We ran HISS on a platinum-for-hafnium substitution (Pt_Hf) in monoclinic ordered Hf₀.₅Zr₀.₅O₂ in Pc (net magnetization 1 μB (q = +1), 0 μB (q = 0)) (remark: the host also self-traps holes; such values missed their lab check) and found that its vertical photoluminescence energy for hole capture at charge 0 is 0.32 eV and its vertical excitation energy from the VBM to the defect level, initial charge state +1 is 2.62 eV.

We ran ωB97M-V//ωB97X-D3(BJ) on gaseous Se(SiH3)2 (name: bis(silyl)selenium) (remark: the ion is at best metastable) and found that its Si 3p component of the MO hosting the attached electron after geometry relaxation of the anion is 44 %, its Se 4p component of the MO hosting the attached electron after geometry relaxation of the anion is 31 %, its Si 3s component of the MO hosting the attached electron after geometry relaxation of the anion is 14 %, its H 1s component of the MO hosting the attached electron after geometry relaxation of the anion is 8 % and its RMS radius of the excess-electron orbital in the relaxed anion is 2.3 Å.

We ran PBE0-D3(BJ)//ωB97X-D3(BJ) on the gas-phase dissociation BiF3 → BiF2 + F (remark: not checked against measurements) and found that its D_0 is 4.30 eV.

When one impact of a neutral 5 eV F atom on surface-fluorinated monoclinic HfO₂(1̄11) (F areal density 18.3 nm⁻²) (normal incidence, impact parameters 1.14 Å to F (1.0 Å above the surface) and 1.30 Å to Hf (0.5 Å below), slab at 0 K, depth measured from the topmost host atom, positive inward) is calculated with r2SCAN molecular dynamics (remark: one trajectory, not a mean), the projectile dNN (t = 1.3 fs) is 2.82 Å, the projectile dNN (t = 10.1 fs) is 2.26 Å, the projectile dNN (t = 18.9 fs) is 1.75 Å, the projectile dNN (t = 25.9 fs) is 1.58 Å, the projectile dNN (t = 29.1 fs) is 1.64 Å and the projectile dNN (t = 40.8 fs) is 2.03 Å.

When the gas-phase reaction SeMe2 → SeMe + Me is calculated with CCSD(T)//PBE0-D3(BJ), the BDE_298 is 259.5 kJ/mol.

When electron ionization of gaseous PCl₂(NCO) with neutral loss of PCl₂ to leave NCO⁺ and 2 free electrons is calculated with r2SCAN-D4//ωB97X-D3(BJ) (remark: not checked against measurements), the thermochemical threshold Eth(0 K) is 15.15 eV.

We ran r2SCAN-D4/SMD//B3LYP-D4 on the breaking of the silicon-silicon bond in SiH₂(OH)-Si(SiH₃)₃ (a molecular model of silicon) by the OH⁻ ion in water (3 added explicit waters, c(etchant) = 1 mol/L, along the associative path) (remark: this method missed its lab check; in ωB97M-V/SMD it lies below a neighboring minimum, so is no barrier from that side) and found that its ΔG(TS2, Si–Si cleavage) vs. separated reactants at 25 °C is -1.0 kJ/mol.

We ran r2SCAN+rVV10//rev-vdW-DF2 on the reaction MoCp2Cl2* → MoCpCl2* + (Cp)* on Mo(110) (remark: this method puts whole depositions too far uphill) and found that its surface reaction energy ΔE, each adsorbate in its own cell is -3.16 eV.

We ran optB88-vdW//rev-vdW-DF2 on Ti(NH₃)F* → Ti(NH₂)(HF)* on N/Ti-terminated TiN(100) (remark: the same calculation in rev-vdW-DF2 missed its lab check; only an estimate, as no saddle converged; a reactant or product has no intact minimum) and found that its transition-state energy relative to the adsorbed reactant is 1.79 eV.

We ran PBE0-D3(BJ) on the gas-phase reaction [W(NMe2)5]2 → 2 W(NMe2)5 (remark: not checked against measurements; a ground state's spin is unsure; the dimer is a loose pair) and found that its dissociation enthalpy (T = 298 K) is 34.4 kJ/mol and its ΔS(298 K, 1 bar) for the reaction is 202 J/(mol K).

We ran LAK on r2SCAN geometries on an O atom (bonded to 2 In, 1 Ga and 1 Zn; 2.91 Å from the defect) at an O vacancy (charge 0; the missing O was bonded to 2 In and 1 Zn; nearest metals In at 1.7 Å, In at 2.0 Å, Zn at 2.6 Å, Ga at 3.4 Å and Ga at 3.7 Å) in amorphous InGaZnO4 (remark: such values missed their lab check; a learned potential made the glass) and found that its C_Q(¹⁷O) is 2.70 MHz.

When Ru(PF₃)₃* dissociation to Ru(PF₃)₂* + PF₃* on RuAl(100)-Al is calculated with r2SCAN+rVV10//rev-vdW-DF2 (remark: the same calculation in rev-vdW-DF2 missed its lab check; the barrier may be too low, as DFT didn't follow the whole path), the transition-state energy relative to the adsorbed reactant is 1.58 eV.

We ran binary-encounter-Bethe (BEB) theory on Hartree-Fock orbitals with an ωB97M-V threshold on gaseous MoCl4(NEt2) (name: tetrachloro(diethylamido)molybdenum) (remark: not checked against measurements; its ionization threshold is unsure; Hartree-Fock's electronic state may differ from DFT's) and found that its total ionisation cross section σ_ion for 70 eV electrons is 27.9 Å², its total ionisation cross section σ_ion for 100 eV electrons is 27.2 Å², its total ionisation cross section σ_ion for 200 eV electrons is 21.6 Å², its total ionisation cross section σ_ion for 500 eV electrons is 12.6 Å² and its total ionisation cross section σ_ion for 1000 eV electrons is 7.64 Å².

When the reaction CH3CH(CH3)CH3* → CH3CH(CH2)CH3* + H* on Al/Sc-terminated Al3Sc(111) is calculated with harmonic transition-state theory on optB88-vdW//rev-vdW-DF2 (remark: the same calculation in rev-vdW-DF2 missed its lab check on barriers), the log10 of the forward rate constant in s⁻¹ at 200 °C is -0.8, the log10 of the forward rate constant in s⁻¹ at 300 °C is 1.4, the log10 of the forward rate constant in s⁻¹ at 400 °C is 3.0, the log10 of the reverse rate constant in s⁻¹ at 300 °C, per site at unit coverages is 3.4 and the log10 of the reactive uptake coefficient per gas-surface collision at T = 300 °C is -9.5.

We ran transition-state theory on ωB97M-V//r2SCAN+rVV10 on the reaction O-H* + SiCl4 → O-SiCl3* + HCl (first ligand exchange) on amorphous SiO₂ with an areal OH density of 4.1 groups/nm² (cell cross-section 1.45 nm² parallel to the surface) (remark: r2SCAN+rVV10 missed its lab check on barriers; one patch of a glass that a learned potential made) and found that its decadic logarithm of the rate per available site in 1/s, from the gas phase over the barrier, at 1 Torr and 100 °C is -7.6, its decadic logarithm of the rate per available site in 1/s, from the gas phase over the barrier, at 1 Torr and 200 °C is -6.0, its decadic logarithm of the rate per available site in 1/s, from the gas phase over the barrier, at 1 Torr and 300 °C is -4.9, its decadic logarithm of the rate per available site in 1/s, from the gas phase over the barrier, at 1 Torr and 400 °C is -4.1, its log10 of the surface reaction rate constant in s⁻¹, starting from the adsorbed state, at 100 °C is -4.7 and its log10 of the surface reaction rate constant in s⁻¹, starting from the adsorbed state, at 200 °C is -1.4.

When a Si atom (in Cl3Si; bonded to 3 Cl, and to 2 Ru of the surface) of reacted SiCl4 (split into Cl3Si (on Ru) and Cl (on Ru)) on adsorbate-free Ru (0001) facet (coverage 0.99 × 10¹⁴ cm⁻²) is calculated with r2SCAN on r2SCAN+rVV10 geometries (remark: other products may be lower), the ground-state QTAIM charge of Si is 1.94 e, the Bader charge on Si in the core-hole state, including the charge of the hole is 1.17 e and the adsorbate Bader electron gain in the core-hole state (overstates charge transfer) is 1.11.